First-principles data

Sr2AsBr (C2/m, monoclinic) by r2SCAN meta-GGA → relative permittivity ε_r (electronic contribution, averaged over directions) 5.091, mean long-wavelength refractive index 2.256
ordered Cd0.25Zn0.75Se0.25Te0.25S0.5 (Pmm2, orthorhombic) by DFT (PBEsol) (remark: doubtful) → relative permittivity ε_r (electronic contribution, averaged over directions) 7.392, mean long-wavelength refractive index 2.719